First-principles data

crystal; symmetry; method; G_Hill [GPa]; polycrystalline Young's modulus (Hill) [GPa]; Hill-averaged Poisson ratio
TiHf₃S₈; P2/m; PET-MAD-S 1.6+D3(BJ) (machine-learned potential); 25.26; 62.27; 0.233